Calculated properties

At the DFT (PBEsol) level, Li6BiSb (lithium bismuth antimonide) in C2/m, no. 12 shows a volume of 19.9 Å³ per atom.